{"formula": "B2 RuTi", "sg": "#221", "xc": "optB88-vdW", "near-Fermi-level density of states (DOS, window half-width ≈ 0.2 eV) [states/eV per atom]": 0.269, "mean Fermi velocity ⟨v_F⟩ [10⁵ m/s]": 7.070}